TiNi4Zn3 [Im-3m] by GGA-PBE => G 35.6 GPa, Young's modulus (Y) 99 GPa
NaBaOs2O6 [P4/mmm] by r²SCAN => E_f -1.63 eV atom⁻¹
Na3ScThO5 [Cm] by r²SCAN => magnetization M 0.00 μB per atom
MnVO3 [Cc] by r2SCAN+U => largest atomic magnetic moment 4.09 Bohr magnetons, μ_0M_s 0.00 T
FeIr [P-6m2] by r²SCAN => E_f -0.09 eV atom⁻¹
BaPtSn2Sb [I4mm] by r²SCAN => V/N 27.4 Å³/atom
Cs3NaSn4 [Cmcm] by r²SCAN => magnetization M 0.00 μB per atom
UPdGa5 [P4/mmm] by r²SCAN => crystallographic density Dx 8.95 g/cc, energy above the convex hull of competing phases -20 meV per atom, cohesive energy 3.85 eV atom⁻¹, density of states at the Fermi energy 0.42 per eV per atom
Ra3Pr4O9 [R3] by r²SCAN (remark: 4f moments left out) => magnetization M 0.00 μB per atom
Li3CrH3O [Immm] by r²SCAN => crystallographic density Dx 2.38 g/cc, energy above the convex hull of competing phases 56 meV per atom, cohesive energy 3.12 eV atom⁻¹, density of states at the Fermi energy 0.10 per eV per atom
niobium(IV) telluride [R-3m] by r2SCAN+rVV10 => magnetization M 0.03 μB per atom
CsAgBr2 [I-4m2] by r2SCAN+rVV10 => crystallographic density Dx 4.93 g/cc, energy above the convex hull of competing phases 24 meV per atom, cohesive energy 2.96 eV atom⁻¹
Pt2ZrSi [Cmcm] by the RPA on formation and cohesion (on PBEsol's orbitals) (remark: from hcp Zr) => E_f (RPA) -1.09 eV atom⁻¹
MnCrVO6 [P4_2nm] by r2SCAN+U (remark: the magnetic order is undecided) => magnetization M 0.00 μB per atom
LiOsO3 [Pnnm] by r²SCAN => theoretical direct band gap 0.64 eV
Ag2CuAsS4 [Pmn2_1] by HSE => theoretical direct band gap 1.21 eV